Simulation summary

According to r2SCAN, P_Si + H near the SiO2/Si(001) interface (depth in Si = 3.7 Å, relative to interface 1) (remark: one site in one model; one charge is only metastable; the same calculation in HSE06 missed its lab check) has a transition level above valence band of Si (+2/0) of -0.03 eV.